DFT results

| compound | symmetry | case | method | remark | result |
|---|---|---|---|---|---|
| tantalum trialuminide (Al3Ta) | #139 | C_i-V_Al, vacancy on the 4d Al site, D022 structure | RPBE | not checked against measurements | relative formation energy of C (most stable site = 0) under extreme Al-rich conditions, at which a native defect forms at no energy cost 1.27 eV; relative formation energy of C (most stable site = 0) under extreme Ta-rich conditions, at which a native defect forms at no energy cost 0.60 eV; ΔEf relative to the most stable C site (midpoint chemical potentials) 0.94 eV |
| vanadium disilicide (VSi2) | #180 | point defect C_Si | RPBE | not checked against measurements | relative formation energy of C (most stable site = 0) under extreme Si-rich conditions, at which a native defect forms at no energy cost 2.05 eV |
| titanium disilicide (TiSi2) | #63 | point defect C_Si, the 4c Si site whose nearest neighbor is Si at 2.38 Å | RPBE | not checked against measurements | relative formation energy of C (most stable site = 0) under extreme Si-rich conditions, at which a native defect forms at no energy cost 0.77 eV |
| HfSi | Pnma | interstitial C next to a vacancy of Hf | RPBE | not checked against measurements | relative formation energy of C (most stable site = 0) under extreme Hf-rich conditions, at which a native defect forms at no energy cost 5.40 eV; relative formation energy of C (most stable site = 0) under extreme Si-rich conditions, at which a native defect forms at no energy cost 0.21 eV; ΔEf relative to the most stable C site (midpoint chemical potentials) 2.02 eV |
| nickel monoaluminide (NiAl) | #221 | rearranged defect that started as C on the Al site | r2SCAN | not checked against measurements; a host atom left its site as it relaxed | relative formation energy of C (most stable site = 0) under extreme Ni-rich conditions, at which a native defect forms at no energy cost 0.00 eV; relative formation energy of C (most stable site = 0) under extreme Al-rich conditions, at which a native defect forms at no energy cost 1.12 eV; ΔEf relative to the most stable C site (midpoint chemical potentials) 0.24 eV |